rev-vdW-DF2 gives MoCl4 on Si-terminated h-MoSi2(10-11) (remark: the surface itself rearranges; some starts fell apart, so it may be short-lived) a minimum adsorbate–surface Mo–Si distance of 2.51 angstrom, a shortest bond from adsorbate Mo to surface Mo of 3.05 angstrom, a minimum adsorbate–surface Cl–Si distance of 2.22 angstrom, a minimum adsorbate–surface Cl–Mo distance of 2.53 angstrom and a length of the longest Mo-Cl bond within the adsorbed species of 2.61 angstrom.